unsupported (101) nanosheet comprising 8 cationic layers of orthorhombic Pca21-HfO2, polar axis along c, 3 O per surface replaced by 2 F each, per 36 Å² cell by r²SCAN+rVV10 (remark: not checked against measurements; it may have no barrier to the lower form; only metastable) -> out-of-plane distance between metal-ion layers 1 and 2, numbered from the positively poled face 1.784 Å, out-of-plane distance between metal-ion layers 2 and 3, numbered from the positively poled face 1.948 Å, out-of-plane distance between metal-ion layers 3 and 4, numbered from the positively poled face 1.789 Å, out-of-plane distance between metal-ion layers 4 and 5, numbered from the positively poled face 1.820 Å, out-of-plane distance between metal-ion layers 5 and 6, numbered from the positively poled face 1.919 Å, out-of-plane distance between metal-ion layers 6 and 7, numbered from the positively poled face 1.899 Å
unsupported (111) nanosheet comprising 5 cationic layers of orthorhombic Pca21-ZrO2, bulk P ∥ c, 1×2 cell, 3 × [F⁻(ads) on the +P face, substitutional F_O on the −P face] per 92 Å² cell by r²SCAN+rVV10 (remark: not checked against measurements) -> out-of-plane distance between metal-ion layers 1 and 2, numbered from the positively poled face 2.936 Å, out-of-plane distance between metal-ion layers 2 and 3, numbered from the positively poled face 2.926 Å, out-of-plane distance between metal-ion layers 3 and 4, numbered from the positively poled face 2.953 Å, out-of-plane distance between metal-ion layers 4 and 5, numbered from the positively poled face 2.954 Å
slab model of the monoclinic Hf0.5Zr0.5O2 (100) surface (P21/c, free-standing, 6 cation layers), hafnium planes alternating with zirconium planes, each surface having 1 oxygen atom(s) per 27 Å² cell replaced with 2 chlorine atoms apiece by r²SCAN+rVV10 (remark: not checked against measurements) -> separation of cation layers 1 and 2 (layer 1 outermost, mean of the two faces) 2.255 Å, separation of cation layers 2 and 3 (layer 1 outermost, mean of the two faces) 2.791 Å, separation of cation layers 3 and 4 (layer 1 outermost, mean of the two faces) 2.250 Å